According to PBEsol + non-self-consistent spin-orbit coupling on rescaled r2SCAN geometries, a freestanding 1.91 nm thick membrane with (111) surface orientation, made of NTa [No. 225] (15 atomic planes, both outermost planes Ta, [1-21] transport at 300 K) (remark: not checked against measurements) has a ballistic electrical conductance per unit transverse length of 21.6 G₀/nm, a Sharvin conductance per unit area of 0.882 ×10¹⁵ S/m², a ballistic conductance per unit area relative to bulk of 0.556 and a σ/σ<sub>bulk</sub> in the constant relaxation time approximation with τ = τ<sub>bulk</sub> of 0.371.

According to RPBE on rescaled r2SCAN geometries, a freestanding 2.84 nm thick membrane with (111) surface orientation, made of Al<sub>2</sub>Sc [No. 227] (25 atomic planes, Al termination top and bottom, bulk-truncated d<sub>12</sub>(Al–Sc) = 1.64 Å, 300 K, I ∥ [10-1]) (remark: not checked against measurements) has a ballistic conductance per unit width for a Fermi level shift of -0.2 eV of 17.6 G₀/nm, a ballistic conductance per unit width for a Fermi level shift of -0.1 eV of 18.0 G₀/nm, a ballistic conductance per unit width for a Fermi level shift of +0.1 eV of 13.4 G₀/nm and a ballistic conductance per unit width for a Fermi level shift of +0.2 eV of 11.9 G₀/nm.

At the RPBE on rescaled r2SCAN geometries level, a freestanding 0.63 nm thick membrane with (100) surface orientation, made of AlCu<sub>3</sub> [No. 59] (a shorter than b, 3 atomic layers, 300 K, current along [001]) (remark: not checked against measurements) shows a ballistic conductance per unit width for a Fermi level shift of -0.2 eV of 7.95 G₀/nm, a ballistic conductance per unit width for a Fermi level shift of -0.1 eV of 8.08 G₀/nm, a ballistic conductance per unit width for a Fermi level shift of +0.1 eV of 7.60 G₀/nm and a ballistic conductance per unit width for a Fermi level shift of +0.2 eV of 7.74 G₀/nm.

According to PBEsol + non-self-consistent spin-orbit coupling on rescaled r2SCAN geometries, a freestanding 1.14 nm thick membrane with (001) surface orientation, made of PTa [No. 109] (8 atomic layers thick, inequivalent surfaces, Ta-terminated top covered by an ordered hydrogen overlayer at 9 atoms nm⁻², T = 300 K, current ∥ the more conductive in-plane ⟨100⟩ axis) (remark: not checked against measurements) has a ballistic conductance per unit width for a Fermi level shift of -0.2 eV of 7.69 G₀/nm, a ballistic conductance per unit width for a Fermi level shift of -0.1 eV of 8.07 G₀/nm, a ballistic conductance per unit width for a Fermi level shift of +0.1 eV of 5.27 G₀/nm and a ballistic conductance per unit width for a Fermi level shift of +0.2 eV of 4.56 G₀/nm.

At the PBEsol on rescaled r2SCAN geometries level, a freestanding 1.78 nm thick membrane with (0001) surface orientation, made of Re [No. 194] (8-layer slab at 300 K, current in the [1-100] direction) (remark: not checked against measurements) shows a ballistic electrical conductance per unit transverse length of 24.2 G₀/nm, a Sharvin conductance per unit area of 1.05 ×10¹⁵ S/m², a ballistic conductance per unit area relative to bulk of 0.910 and a σ/σ<sub>bulk</sub> in the constant relaxation time approximation with τ = τ<sub>bulk</sub> of 0.988.

At the PBEsol on rescaled r2SCAN geometries level, a free-standing 1.06 nm thick (100) film of TiN [Fm-3m] (5 atomic layers, with 5.6 H atoms/nm² adsorbed in an ordered layer on the top face, 300 K, current along [011]) (remark: not checked against measurements) shows a ballistic conductance per unit width for a Fermi level shift of -0.2 eV of 13.3 G₀/nm, a ballistic conductance per unit width for a Fermi level shift of -0.1 eV of 14.3 G₀/nm, a ballistic conductance per unit width for a Fermi level shift of +0.1 eV of 16.7 G₀/nm and a ballistic conductance per unit width for a Fermi level shift of +0.2 eV of 17.1 G₀/nm.

According to PBEsol on rescaled r2SCAN geometries, a freestanding 1.24 nm thick membrane with (111) surface orientation, made of Si<sub>2</sub>Ti [No. 70] (a < b < c setting, 20 atomic layers, Si-terminated on both faces with the cut 0.28 Å above the next Si layer, ordered F adlayer of 4.4 atoms/nm² on the top face, 300 K, current along [1-10]) (remark: not checked against measurements) has a ballistic conductance per unit width for a Fermi level shift of -0.2 eV of 6.71 G₀/nm, a ballistic conductance per unit width for a Fermi level shift of -0.1 eV of 6.72 G₀/nm, a ballistic conductance per unit width for a Fermi level shift of +0.1 eV of 6.21 G₀/nm and a ballistic conductance per unit width for a Fermi level shift of +0.2 eV of 5.86 G₀/nm.

According to RPBE on rescaled r2SCAN geometries, a freestanding 1.18 nm thick membrane with (111) surface orientation, made of Mo [No. 229] (13 atomic layers thick, top surface covered by an ordered hydrogen overlayer at 5.8 atoms nm⁻², T = 300 K, current ∥ [1-21]) (remark: not checked against measurements) has a ballistic conductance per unit width for a Fermi level shift of -0.2 eV of 6.93 G₀/nm, a ballistic conductance per unit width for a Fermi level shift of -0.1 eV of 6.60 G₀/nm, a ballistic conductance per unit width for a Fermi level shift of +0.1 eV of 7.23 G₀/nm and a ballistic conductance per unit width for a Fermi level shift of +0.2 eV of 5.69 G₀/nm.